Computed values

RbVB2O6 (space group Pmn21) / r2SCAN meta-GGA / largest coupling of a longitudinal thickness vibration: 1.6 % / largest longitudinal piezoelectric strain coefficient: 2.6 pC/N / largest longitudinal piezoelectric stress coefficient: 0.46 C/m² / largest transverse coefficient e31,f of a clamped film: 0.77 C/m² / largest longitudinal piezoelectric voltage coefficient: 26.0 mV m/N / largest harvesting figure e31,f²/ε: 5.9 GPa